Formula	Space group	Method	Largest spin moment on one atom [μB]
Cr2 Cs2 O7 Sb2	C2/m	r2SCAN	2.680